Calculated properties

formula; system; method; remark; energy referenced to the wurtzite polymorph [meV per formula unit]
layered hexagonal (held flat) GaN with Er on 41.7% of the cation sites; stress-free, one quasi-random Ga28Er20N48 cell; r²SCAN+rVV10; not checked against measurements; 183.8
zinc blende Al0.83Sc0.17N with La on 16.7% of the cation sites; stress-free, one quasi-random Al32Sc8La8N48 cell; HSE06 on r²SCAN+rVV10 geometries; not checked against measurements; 76.0
layered hexagonal AlN doped with 41.7 cat% Lu, held flat; unstressed, disorder represented by a single Al28Lu20N48 quasirandom cell; r²SCAN; not checked against measurements; 136.5
La-doped rocksalt Ga0.75Sc0.25N with 2.08% of the cation sites substituted; unstressed, disorder represented by a single Ga35Sc12LaN48 quasirandom cell; r²SCAN+rVV10; this method missed its lab check; 485.1
layered hexagonal ZnO doped with 4.17 cat% Mg, held flat; unstressed, disorder represented by a single Zn46Mg2O48 quasirandom cell; GGA-PBEsol; not checked against measurements; 113.8
layered hexagonal (held flat) Al0.67Sc0.33N with Ca on 4.17% of the cation sites and O on 4.17% of the anion sites; stress-free, one quasi-random Al30Sc16Ca2N46O2 cell; r²SCAN+rVV10; not checked against measurements; 87.8
lanthanum-doped zinc blende AlN, 25 at.% on the cation sublattice; unstressed, disorder represented by a single Al36La12N48 quasirandom cell; LDA; not checked against measurements; -54.8
scandium-doped zinc blende GaN, 33.3 at.% on the cation sublattice; unstressed, disorder represented by a single Ga32Sc16N48 quasirandom cell; HSE06 on r²SCAN+rVV10 geometries; not checked against measurements; 35.7
yttrium-doped zinc blende GaN, 25 at.% on the cation sublattice; unstressed, disorder represented by a single Ga36Y12N48 quasirandom cell; GGA-PBEsol; not checked against measurements; 71.3
planar-constrained hexagonal h-GaN doped with Ge on 6.25% of cation sites and charge-balanced by 2.08% cation vacancies; unstressed, disorder represented by a single Ga44Ge3N48 quasirandom cell; GGA-PBEsol; not checked against measurements; 430.0
Nd-doped rocksalt AlN with 8.33% of the cation sites substituted; unstressed, disorder represented by a single Al44Nd4N48 quasirandom cell; HSE06 on r²SCAN+rVV10 geometries; the same calculation in r2SCAN+rVV10 missed its lab check; 418.7
zinc blende Al0.75Sc0.25N with Zn on 4.17% of the cation sites and O on 4.17% of the anion sites; stress-free, one quasi-random Al34Sc12Zn2N46O2 cell; r²SCAN; not checked against measurements; 95.9
ZB GaN:Mg (Mg on 6.25% of cation sites, compensating V_N on 2.08% of N sites); unstressed, disorder represented by a single Ga45Mg3N47 quasirandom cell; GGA-PBEsol; not checked against measurements; 11.7
zinc-substituted bulk GaN in the graphite-like hexagonal phase (sheets held planar, 6.25% of cations substituted, compensated by removing 2.08% of the nitrogen); unstressed, disorder represented by a single Ga45Zn3N47 quasirandom cell; HSE06 on r²SCAN+rVV10 geometries; not checked against measurements; 446.0
zinc blende GaN with Si on 12.5% of the cation sites and compensating vacancies on 4.17% of the cation sites; stress-free, one quasi-random Ga40Si6N48 cell; LDA; not checked against measurements; 11.9
layered hexagonal AlN doped with 41.7 cat% Gd, held flat; unstressed, disorder represented by a single Al28Gd20N48 quasirandom cell; r²SCAN; not checked against measurements; 200.7
B1-phase AlN with Ca occupying 8.33% and Ge occupying 8.33% of cation sites; unstressed, disorder represented by a single Al40Ca4Ge4N48 quasirandom cell; LDA; the same calculation in r2SCAN+rVV10 missed its lab check; 241.9
layered hexagonal AlN doped with 12.5 cat% Sc, held flat; unstressed, disorder represented by a single Al42Sc6N48 quasirandom cell; GGA-PBEsol; not checked against measurements; 118.8
zinc blende Al0.67Sc0.33N with Lu on 8.33% of the cation sites; stress-free, one quasi-random Al28Sc16Lu4N48 cell; HSE06 on r²SCAN+rVV10 geometries; not checked against measurements; 133.4
rs-Al0.67Sc0.33N with 12.5% Si and 4.17% charge-compensating vacancies on the cation sites; unstressed, disorder represented by a single Al24Sc16Si6N48 quasirandom cell; r²SCAN+rVV10; this method missed its lab check; 159.8
B1-phase AlN with Ca occupying 4.17% and Ti occupying 4.17% of cation sites; unstressed, disorder represented by a single Al44Ca2Ti2N48 quasirandom cell; r²SCAN; the same calculation in r2SCAN+rVV10 missed its lab check; 329.9
Gd-doped rocksalt Al0.75Sc0.25N with 2.08% of the cation sites substituted; unstressed, disorder represented by a single Al35Sc12GdN48 quasirandom cell; GGA-PBEsol; the same calculation in r2SCAN+rVV10 missed its lab check; 98.9
zb-GaN:Mg,Zr with Mg on 12.5% and Zr on 12.5% of cation sites; unstressed, disorder represented by a single Ga36Mg6Zr6N48 quasirandom cell; GGA-PBEsol; not checked against measurements; 16.4
Gd-doped rocksalt Al0.67Sc0.33N with 8.33% of the cation sites substituted; unstressed, disorder represented by a single Al28Sc16Gd4N48 quasirandom cell; r²SCAN+rVV10; this method missed its lab check; 159.4